Computed values

Formula, Space group, Functional, Remark, Net magnetic moment [μB per atom]
Na2Cu(SO4)2·2H2O, P21/c, DFT-r2SCAN, the magnetic order is undecided, 0.05
K2TlBiCl6, Fm-3m, r2SCAN+rVV10, -, 0.00
Na3Au, P63/mcm, DFT-PBE, -, 0.00
Cs2TlAlF6, Fm-3m, DFT-HSE06, -, 0.00
NiVO4, C2/c, DFT-r2SCAN, -, 0.00
cubic perovskite RbSnBr3, Pm-3m, r2SCAN+rVV10, -, 0.00
ScNi2As, P63/mmc, DFT-r2SCAN, -, 0.09
tribarium tungstate, Fm-3m, DFT-HSE06, -, 0.00
La2BiH3, C2/m, r2SCANh, -, 0.00
NaVCl2F4, C2/m, DFT-r2SCAN, -, 0.00
V2ReO6, C2/m, DFT-r2SCAN, -, 0.56
MnTiN2, I41/amd, DFT-r2SCAN, -, 0.92
NbSeBr3, P2/c, DFT-r2SCAN, -, 0.00
Sr2HgS3, C2, DFT-r2SCAN, -, 0.00
KAg(CO3)F, Pmc21, DFT-r2SCAN, -, 0.00
BaHgO2, C2/m, r2SCANh, -, 0.00